Computed values

At the r²SCAN on HSE06 geometries level, a Rh-on-Hf substitution (Rh_Hf) in monoclinic HfO2 (P21/c, monoclinic) (charge -2, spin 1/2, about C1 symmetry, nucleus: O with 2 Hf at 2.00 to 2.09 Å and 1 Rh at 2.12 Å, 2.12 Å from the atom with the most spin) shows a quadrupolar coupling constant χ of oxygen-17 of -3.14 MHz and a spin density integrated over the atom's Voronoi cell of 0.012 electrons.